DFT results

compound  system  theory  remark  harmonic free energy of adsorption at 10 Pa (200 °C) [eV]  harmonic free energy of adsorption at 10 Pa (300 °C) [eV]  harmonic free energy of adsorption at 10 Pa (400 °C) [eV]
MoO2Br2 adsorbed on Mo/Si-terminated tetragonal MoSi2(110)  -  rev-vdW-DF2  this method missed its lab check on binding energies  -2.49  -2.20  -1.91
Al(N(CH3)2)Cl2 adsorbed on Al-terminated Ni2Al3(10-11)  -  rev-vdW-DF2  this method missed its lab check on binding energies  -1.46  -1.17  -0.89
AlCl/NiAl(100) (Al-terminated)  -  rev-vdW-DF2  this method missed its lab check on binding energies  -1.46  -1.22  -0.99
Co(Me-amd)2 adsorbed on Co/Si-terminated CoSi2(110)  Me-amd: N,N'-dimethylacetamidinate  optB88-vdW//rev-vdW-DF2  the same calculation in rev-vdW-DF2 missed its lab check on binding energies  -1.44  -1.02  -0.60
Ir(cod)Cp adsorbed on Ir(211)  cod: 1,5-cyclooctadiene  optB88-vdW//rev-vdW-DF2  the same calculation in rev-vdW-DF2 missed its lab check on binding energies; an adsorbate's ring lies on the surface, and has nearly left its metal  -2.47  -2.16  -1.85
Rh(100) with adsorbed CH3  -  r²SCAN+rVV10//rev-vdW-DF2  the same calculation in rev-vdW-DF2 missed its lab check on binding energies  -1.00  -0.76  -0.52
AlClF2 adsorbed on Al/Ru-terminated RuAl(110)  -  optB88-vdW//rev-vdW-DF2  the same calculation in rev-vdW-DF2 missed its lab check on binding energies; some starts fell apart, so it may be short-lived  -0.74  -0.49  -0.24
AlHCl2 on the Al/Cu-terminated η2-CuAl(001) surface, with a the longest and b the shortest cell axis  -  rev-vdW-DF2  this method missed its lab check on binding energies  -0.79  -0.53  -0.28
adsorbed CH3OH on Hf/N-terminated HfN(100)  -  rev-vdW-DF2  this method missed its lab check on binding energies  0.29  0.52  0.75
Ir(C2H4)2Cp adsorbed on Si-terminated IrSi(011) (axes b < a < c)  -  optB88-vdW//rev-vdW-DF2  the same calculation in rev-vdW-DF2 missed its lab check on binding energies  -0.12  0.21  0.53
adsorbed NH3 on the Al-terminated ZrAl3(110) slab in the D0₂₃ structure  -  RPBE//rev-vdW-DF2  the same calculation in rev-vdW-DF2 missed its lab check on binding energies  0.48  0.69  0.90
W(110) with adsorbed CH3C(CH2)OH  -  optB88-vdW//rev-vdW-DF2  the same calculation in rev-vdW-DF2 missed its lab check on binding energies  -0.60  -0.31  -0.02
(CH3)3CNH2 adsorbed on Pt(111)  -  optB88-vdW//rev-vdW-DF2  the same calculation in rev-vdW-DF2 missed its lab check on binding energies  -0.28  -0.02  0.24
Mo(321) with adsorbed Mo(C6H6)2  -  r²SCAN+rVV10//rev-vdW-DF2  the same calculation in rev-vdW-DF2 missed its lab check on binding energies; an adsorbate's ring lies on the surface, and has nearly left its metal  -4.72  -4.45  -4.19
W((CH3)3CN)2(N(CH3)2)2 adsorbed on Si-terminated tetragonal WSi2(112)  -  optB88-vdW//rev-vdW-DF2  the same calculation in rev-vdW-DF2 missed its lab check on binding energies  -1.30  -0.91  -0.52
MoOI3/Mo5Si3(110) (Si-terminated)  -  optB88-vdW//rev-vdW-DF2  the same calculation in rev-vdW-DF2 missed its lab check on binding energies  -2.34  -2.01  -1.69
adsorbed CH3CH(CH3)NCHCH3 on Ni–Si-terminated NiSi(010) (lattice constants ordered b < a < c)  -  rev-vdW-DF2  this method missed its lab check on binding energies  -0.71  -0.41  -0.11
CO adsorbed on Si-terminated HfSi(210) (axes b < c < a)  -  optB88-vdW//rev-vdW-DF2  the same calculation in rev-vdW-DF2 missed its lab check on binding energies  -0.19  0.05  0.30
adsorbed CHCCHCCF2 on θ-CuAl2(101) with mixed Al/Cu termination  -  optB88-vdW//rev-vdW-DF2  the same calculation in rev-vdW-DF2 missed its lab check on binding energies  -1.62  -1.30  -0.97